DFT results

Calculations on CoPt2Rh6 [C2/m] with r2SCAN+rVV10 yield a N(E) within ~0.2 eV of E_F of 1.224 states/eV per atom, a spin polarisation in the vicinity of the Fermi level of 7.08 % and a largest atomic spin magnetic moment of 2.298 μB.
Calculations on the PdSe6Zr2 (001) surface [C2/m] (10.1 Å thick film) with DFT-PBEsol yield a N(E) within ~0.2 eV of E_F of 0.601 states/eV per atom.
Calculations on a 2D sheet of CNb2Se2 [P-3m1] (1L) with rVV10 yield a N(E) within ~0.2 eV of E_F of 0.203 states/eV per atom.
With DFT-PBEsol, we obtain for the Fe2Pt3 (100) surface [Fdd2] (6.9 Å thick film) a N(E) within ~0.2 eV of E_F of 1.005 states/eV per atom, a spin polarisation in the vicinity of the Fermi level of -52.95 % and a largest atomic spin magnetic moment of 3.080 μB.
With r2SCAN+SOC, we obtain for the La5P4S (110) surface [I4/mmm] (11.9 Å thick film) a N(E) within ~0.2 eV of E_F of 0.226 states/eV per atom.
Calculations on a slab cut parallel to the (110) plane of CuTaZn2 (thickness ≈ 8 Å, Ni substituted for the outermost Cu) with WC yield a N(E) within ~0.2 eV of E_F of 0.525 states/eV per atom.
Calculations on Ag6Al [C2/m] with r2SCAN+D3(BJ)-ATM yield a N(E) within ~0.2 eV of E_F of 0.267 states/eV per atom.
With DFT (LDA), we obtain for the (010) surface of LiVTiSe4 [Cm] (8.7 Å film) a N(E) within ~0.2 eV of E_F of 0.560 states/eV per atom, a spin polarisation in the vicinity of the Fermi level of 24.12 % and a largest atomic spin magnetic moment of 1.456 μB.